DFT results

3C-SiC in F-43m, interstitial Ni, neutral, 1e20 defects/cm³, 300 K, relaxation-time approximation by r2SCAN + T-matrix and Boltzmann transport (remark: this method missed its lab check; may not be converged in the phonon mesh) => phonon frequency (below which 50% of the heat is carried) 2.7 THz, phonon mean free path (below which 50% of the heat is carried) 930 nm